Calculated properties

NaTl2LuF6 in I4/m was studied in HSE06, where its computed E_gap equals 5.65 eV.